Task: estimate the r2SCAN+U result for Li5CuO3 (Pm) (no spin).
Answer: V/N 8.6 A^3/atom

Q: What does r2SCAN meta-GGA give for ZnGa12As2Se13 (Cm)?
A: The V/N is 24.8 A^3/atom.